Computed values

1. Sn_W in a-W39Si23N38, mean over sites: RPBE on r²SCAN geometries (remark: not checked against measurements; a learned potential made the glass; some hops end in hardly any well; sites were chosen for an easy hop of the host's atom) jump barrier into an adjacent tungsten vacancy 1.24 eV
2. Zn on W's site in amorphous Ru46W28N26, mean over sites: RPBE on r²SCAN geometries (remark: not checked against measurements; a learned potential made the glass; other atoms move most in some hops; some hops end in hardly any well; only 2 sites gave a value; sites were chosen for an easy hop of the host's atom) jump barrier into an adjacent tungsten vacancy 0.82 eV
3. P on W's site in amorphous WSi2, mean over sites: PBEsol on r²SCAN geometries (remark: not checked against measurements; a learned potential made the glass; sites were chosen for an easy hop of the host's atom) jump barrier into an adjacent tungsten vacancy 0.89 eV
4. Sb_W in a-W50Si20N30, mean over sites: r2SCAN (remark: not checked against measurements; a learned potential made the glass; only 1 site gave a value; sites were chosen for an easy hop of the host's atom) jump barrier into an adjacent tungsten vacancy 1.22 eV
5. Sn_W in a-W36Si14N50, mean over sites: PBEsol on r²SCAN geometries (remark: not checked against measurements; a learned potential made the glass; the glass settled further at some sites; sites were chosen for an easy hop of the host's atom) jump barrier into an adjacent tungsten vacancy 1.20 eV
6. Si_W in a-W50Si20N30, mean over sites: r2SCAN (remark: not checked against measurements; a learned potential made the glass; some hops don't start from their lowest state; sites were chosen for an easy hop of the host's atom) jump barrier into an adjacent tungsten vacancy 0.71 eV